crystal  case  theory  remark  result
gaseous Mn(MeCp)(CO)3  name: tricarbonyl(methylcyclopentadienyl)manganese  ωB97M-V//ωB97X-D3(BJ)  a structure keeps a stray imaginary mode; the ion is at best metastable  Mn 3d AO contribution to the excess-electron MO (optimized anion) 55 %; C 2p AO contribution to the excess-electron MO (optimized anion) 27 %; C 2s AO contribution to the excess-electron MO (optimized anion) 9 %; O 2p AO contribution to the excess-electron MO (optimized anion) 5 %; share of the attached electron's orbital in the relaxed anion not accounted for by the isolated atoms' occupied shells 5 %; RMS orbital radius of the additional electron in the relaxed negative ion 1.8 angstrom
gaseous MnBr(CO)4  name: bromotetracarbonylmanganese  ωB97M-V//ωB97X-D3(BJ)  -  Mn 3d AO contribution to the excess-electron MO (optimized anion) 55 %; C 2p AO contribution to the excess-electron MO (optimized anion) 19 %; O 2p AO contribution to the excess-electron MO (optimized anion) 9 %; Br 4p AO contribution to the excess-electron MO (optimized anion) 7 %; C 2s AO contribution to the excess-electron MO (optimized anion) 6 %; RMS orbital radius of the additional electron in the relaxed negative ion 1.7 angstrom